hexagonal chromium heminitride, W atom occupying a Cr lattice site, 1 in 18 by HSE06 (remark: doubtful: it includes the strain energy of another functional's geometry) -> energy of substitution -0.53 eV
rhombohedral SiBiSe3 in R-3, In atom occupying a Si lattice site, 1 in 6 by rVV10 -> energy of substitution 0.74 eV
B1 tantalum(IV) carbide, S atom occupying a C lattice site, 1 in 27 by r2SCAN -> energy of substitution 1.42 eV
monoclinic In3GaSe4 in Cm, Ge atom occupying an In lattice site (site 3 of 3), 1 in 12 by LDA (remark: doubtful: it includes the strain energy of another functional's geometry) -> energy of substitution 1.26 eV
tetragonal cadmium diarsenide in I4122, Mg atom occupying a Cd lattice site, 1 in 8 by r2SCAN -> energy of substitution -0.81 eV
Sr2As in I4/mmm, Ge substituting for As, 1 in 10 by r²SCAN+D3(BJ)-ATM (remark: doubtful: it includes the strain energy of another functional's geometry) -> energy of substitution 1.19 eV
monoclinic Fe5Al6 in C2/m, Co atom occupying a Fe lattice site (8-fold site), 1 in 15 by r2SCAN (remark: doubtful: it relaxed to a cell whose proportions differ from the given one's by over 8%) -> energy of substitution -0.75 eV
monoclinic PbCO2Cl in C2/m, I atom occupying a Cl lattice site, 1 in 8 by rVV10 (remark: doubtful: it includes the strain energy of another functional's geometry) -> energy of substitution 1.19 eV
wurtzite-stannite Cu2MnSiSe4, Bi atom occupying a Si lattice site, 1 in 4 by HSE06 (remark: doubtful: it includes the strain energy of another functional's geometry) -> energy of substitution 1.81 eV
TiIrZnGa in F-43m, Cd substituting for Ga, 1 in 8 by MACE-MPA-0 (machine-learned potential) -> energy of substitution 1.06 eV
monoclinic Ta5C2N3 in Cm, Zr atom occupying a Ta lattice site (site 5 of 5), 1 in 15 by vdW-DF-cx (remark: doubtful: it includes the strain energy of another functional's geometry) -> energy of substitution 0.28 eV
monoclinic La6BiSe5 in C2/m, Te atom occupying a Se lattice site (site 1 of 3), 1 in 15 by PBEsol -> energy of substitution 1.01 eV
rhombohedral Ga7AlP2As6 in R3m, Si atom occupying a Ga lattice site (site 6 of 7), 1 in 21 by r2SCAN (remark: doubtful) -> energy of substitution 1.79 eV
rhombohedral Sb4Te3 in R-3m, Mg atom occupying a Sb lattice site (6-fold site), 1 in 16 by HSE06 (remark: doubtful: it includes the strain energy of another functional's geometry) -> energy of substitution -1.84 eV
Mn2FeSn3 in Cmmm, Zn substituting for Sn (site 1 of 2), 1 in 18 by LDA (remark: doubtful: it includes the strain energy of another functional's geometry) -> energy of substitution 1.04 eV
cubic Ta3Ni in Pm-3n, Fe atom occupying a Ni lattice site, 1 in 8 by HSE06 -> energy of substitution 1.22 eV
trigonal NbSi4C5 in P3m1, Ta atom occupying a Nb lattice site, 1 in 7 by MACE-MPA-0 (machine-learned potential) -> energy of substitution 0.12 eV
Hf3Zr3CN3 in Cm, V substituting for Hf (next to 3 N), 1 in 9 by PBEsol -> energy of substitution 1.18 eV
TaNiGa in P31m, Sn substituting for Ga, 1 in 9 by r2SCAN -> energy of substitution 1.26 eV
chalcopyrite copper aluminium ditelluride, Re atom occupying an Al lattice site, 1 in 8 by revTPSS (remark: doubtful: it includes the strain energy of another functional's geometry) -> energy of substitution 4.19 eV
tetragonal Sc4TiN4 in I4/m, La atom occupying a Sc lattice site, 1 in 16 by SevenNet-0 (machine-learned potential) -> energy of substitution 2.60 eV
rhombohedral Y8P3Se4S in R-3m, Sc atom occupying an Y lattice site (next to 2 P, 1 S and 3 Se), 1 in 16 by r2SCAN -> energy of substitution 0.54 eV
tetragonal strontium titanium oxide, As atom occupying an O lattice site (6-fold site), 1 in 24 by r2SCAN -> energy of substitution 9.05 eV
rhombohedral FrRhF6 in R-3, Cl atom occupying a F lattice site, 1 in 18 by PBEsol (remark: doubtful: the cell isn't fully relaxed) -> energy of substitution 1.50 eV
triclinic TaNbAsP in P1, Ge atom occupying a P lattice site (next to 2 Nb and 4 Ta), 1 in 12 by PET-MAD-S 1.6 (machine-learned potential) -> energy of substitution 1.45 eV
KHBr2 in I4/mcm, Cl substituting for Br, 1 in 16 by WC -> energy of substitution -0.34 eV
trigonal HfNbSn2S8 in P3m1, Te atom occupying a S lattice site (site 7 of 8), 1 in 24 by r²SCAN-L (remark: doubtful: it includes the strain energy of another functional's geometry) -> energy of substitution 0.98 eV
MgCd4S2Se3 in Cm, In substituting for Cd (site 2 of 4), 1 in 12 by r²SCAN+D3(BJ)-ATM (remark: doubtful) -> energy of substitution 0.96 eV
copper(II) tetracyanidoborate, P atom occupying a N lattice site (site 1 of 3) in a sheet, 1 in 8 by PBEsol -> energy of substitution 1.34 eV
tetragonal Mg6LaSc in P4/mmm, Nb atom occupying a Sc lattice site, 1 in 4 by r²SCAN+rVV10+SOC (remark: doubtful: it includes the strain energy of another functional's geometry) -> energy of substitution 1.84 eV
high-temperature tetragonal niobyl phosphate, Sn atom occupying a Nb lattice site, 1 in 4 by PBEsol -> energy of substitution 6.33 eV
rhombohedral MnRuFeGa in R3m, Zn atom occupying a Ga lattice site, 1 in 8 by PET-OMat-S (machine-learned potential) -> energy of substitution 0.94 eV